- cubic Na4Cl3F (Pm-3m, no. 221): BLYP mean atomic volume 21.9 Å3/atom
- RuVN2 (P-6m2): r2SCAN mean atomic volume 9.2 Å3/atom
- tetragonal Ti2NbCN2 (I4/mmm, no. 139): PET-MAD-S 1.6 (machine-learned potential) Voigt–Reuss–Hill shear modulus 160.8 GPa, VRH Young's modulus 400.1 GPa, C11 462.2 GPa, C12 209.4 GPa, C13 109.7 GPa, C33 566.0 GPa
- orthorhombic CaSTe4 (Cmcm, no. 63): SCAN electronic DOS in a window of about ±0.4 eV centered on the Fermi energy 0.327 states/eV per atom
- trigonal AlBP2 (P3m1, no. 156), +3% [1-100] uniaxial strain: PBEsol unit cell dimension a 3.560 Å, unit-cell parameter c 5.966 Å, theoretical density 2.576 g/cm^3, avg. NN distance rNN 2.083 Å, d_min(B–first shell) 1.978 Å, distance from boron to the furthest atom in its first coordination sphere 2.166 Å
- tetragonal ordered Ga0.5Al0.5P (P-4m2, no. 115), ε_biax = -2% in the (001) plane: PBEsol unit cell dimension a 3.780 Å, unit-cell parameter c 5.550 Å, theoretical density 3.322 g/cm^3, avg. NN distance rNN 2.344 Å, d_min(Ga–first shell) 2.342 Å, distance from gallium to the furthest atom in its first coordination sphere 2.342 Å
- antifluorite Li2Se (Fm-3m), +1.5% biaxial strain in the (001) plane: PBE+SOC me* 0.49 mₑ
- fcc Ca (Fm-3m), +1.5% shear strain between [001] and [110]: r2SCAN electronic DOS in a window of about ±0.2 eV centered on the Fermi energy 1.159 states/eV per atom, unscreened plasma energy averaged over polarisation directions 4.678 eV, orientationally averaged ρλ figure of merit 12.45 10⁻¹⁶ Ω m², strain energy per atom 0.566 meV/atom, shear stress τ 0.265 GPa